Task: estimate the MACE-MPA-0 (machine-learned potential) result for Sn substituting for Ga (site 1 of 2) in Ga4Al2P3As3 (P-4m2) (1 in 16).
Answer: substitution energy 0.86 eV

Task: estimate the HISS+SOC result for RuSeTe (P21/c).
Answer: calculated smallest direct gap 2.212 eV and hole mass (harmonic mean over directions) 0.421 m_e

Task: estimate the PET-OMat-S (machine-learned potential) result for AgRh3Ni3Pt2 (Cm).
Answer: transverse speed of sound in a polycrystal 2.348 km/s and elastic Debye temperature 326.3 K

Q: What does r2SCAN meta-GGA give for the (100) surface plane of ordered ZnS0.8Se0.2 (I-4m2) (7.7 Å slab)?
A: The surface energy is 0.51 J/m².

Task: estimate the HSE06 hybrid DFT result for a (001) surface slab of Au2Cu3Al2 (thickness t ≈ 13 Å (ordered-cell indices), In substitution at the outermost Al sites).
Answer: density of states within about 0.2 eV of the Fermi level 0.250 states/eV per atom

Q: What does DFT (PBEsol) give for Zn7S3Te3Se (Cm)?
A: The volume is 23.2 Å³ per atom.

Q: What does HSE06 hybrid DFT give for Cr substituting for Fe (4-fold site) in H3Fe2O3Cl (R-3m) (1 in 8)?
A: The calculated widest gap near the Fermi level is 3.107 eV, the calculated gap between filled and empty levels is 3.107 eV, the net spin moment of the cell is 32 μB and the largest spin moment on one atom is 3.614 μB.

Task: estimate the r2SCAN+SOC result for the neutral N interstitial (N_i) in Nb3Mo3SnGe (R3) (32-atom simulation cell, with respect to the elemental phases) (remark: doubtful: it includes the strain energy of another functional's geometry).
Answer: formation energy 0.70 eV

Task: estimate the DFT (PBEsol) result for La3CuAl3Si2 (P-62m).
Answer: volume 21.4 Å³ per atom

Q: What does r2SCAN meta-GGA give for a neutral Sc vacancy in ScGaAl2N4 (Cmmm) (32-atom cell)?
A: The mean outward shift of the defect site's first shell of neighbours is 0.033 Å and the largest shift of a host atom is 0.108 Å.

Q: What does r2SCAN meta-GGA give for a neutral Ge antisite on the Zn site (Ge_Zn) in SrMgZnGe2 (I-4m2) (25-atom simulation cell, with respect to the elemental phases)?
A: The formation energy is 1.03 eV.

Task: estimate the PET-OMat-S (machine-learned potential) result for a neutral Ru-on-Co antisite in MnRuCoGa (F-43m) (32-atom cell, from the pure elements).
Answer: formation energy -0.05 eV

Q: What does BEEF-vdW give for the (001) surface of Zr5S2 (C2/c) (12.7 Å film)?
A: The density of states within about 0.2 eV of the Fermi level is 0.872 states/eV per atom.

Task: estimate the HSE06 hybrid DFT result for LaScCu2Ni2 (P-3m1).
Answer: calculated band gap 0.00 eV

Task: estimate the r2SCAN meta-GGA result for the (100) surface plane of ZrTiZnGa (I-4m2) (4.1 Å slab).
Answer: mean distance to the nearest neighbour 2.701 Å, distance between the film's outermost nuclei 2.336 Å and shortest distance between two atoms 2.644 Å

Q: What does r2SCAN meta-GGA give for NiAu5 (C2/m)?
A: The shortest distance between two atoms is 2.643 Å.

Task: estimate the DFT (PBEsol) result for the (010) surface plane of Ga2AlAsTe3 (Cm) (6.1 Å slab) (remark: doubtful).
Answer: work function 4.58 eV

Task: estimate the DFT (PBEsol) result for a neutral Sn vacancy (4-fold site) in Rh3Sn7 (Im-3m) (40-atom cell, Rh-rich) (remark: doubtful).
Answer: formation energy 0.46 eV

Q: What does PET-MAD-S 1.6 (machine-learned potential) give for Sb substituting for Ta in TaWN (P4/nmm) (1 in 8)?
A: The substitution energy is 5.21 eV.

Q: What does HSE06 hybrid DFT give for YCuS2 (P3m1)?
A: The calculated smallest direct gap is 3.165 eV.

Q: What does rev-vdW-DF2 give for a substitutional Sb impurity at the S site (Sb_S) (site 1 of 6) in BiAs3S6 (P21/m) (1 out of 24)?
A: The calculated widest gap near the Fermi level is 0.530 eV and the calculated gap between filled and empty levels is 0.000 eV.

Q: What does HISS give for a neutral Rb antisite on the Cs site (Rb_Cs) in ordered Cs0.25Rb0.25K0.5Cl (P2/m) (simulation box of 32 atoms)?
A: The calculated widest gap near the Fermi level is 6.891 eV and the calculated gap between filled and empty levels is 6.891 eV.

Task: estimate the r2SCAN+rVV10 result for a neutral As interstitial in Sr2AsCl (R-3m) (28-atom cell).
Answer: net spin moment of the cell 1 μB and largest spin moment on one atom 0.193 μB

Q: What does r2SCAN+D3(BJ)-ATM give for Hf2ZrTaS8 (C2/m)?
A: The density of states within about 0.4 eV of the Fermi level is 0.308 states/eV per atom.